Formula; Space group; Theory; V/N [Å^3/atom]
Y2ScGaN4; Cm; DFT-r2SCAN; 12.8